Simulation summary

Q: What does r²SCAN+D3(BJ) give for LiC2HO2 (P-1) (+1.5% uniaxial strain along [100])?
A: The average high-frequency dielectric constant is 2.641 and the direction-averaged n(0) is 1.625.